DFT results

r2SCAN+D4 run on Ir2La4Cl (R-3m, no. 166) finished: shear modulus = 15 GPa, Young's modulus = 40 GPa
r2SCAN+D4 run on monoclinic arsenic(III) selenide finished: shear modulus = 12 GPa, Young's modulus = 30 GPa; vs experiment: As2Se3 (amorphous): shear modulus 7 GPa (solid-like (unrelaxed) modulus of the glass); As2Se3 (amorphous, glass): Young's modulus 18.3 GPa